compound  space group  case  method  surface energy [J/m2]
Zr2Cu2As3  R-3m  (01-15) surface  r2SCAN  0.56